{"compound": "bare (010) surface of NiSi (space group Pnma, b < a and b < c)", "system": "surface Ni atom (bonded to 4 Si, and to N of the adsorbate; 0.4 Å above the adsorbate-free surface's top heavy atom) beside intact adsorbed Hf(NEtMe)4, at a coverage of 0.44/nm²", "method": "PBEsol ΔSCF on r2SCAN+rVV10 geometries", "remark": "its lab check passed, but had no case like this; the thin slab distorts; the surface is metastable, as it has a lower form; its calibration, in a metal, may not carry over", "Ni 2p3/2 binding energy (referenced to the Fermi level, calibrated to one measured line) [eV]": 853.06}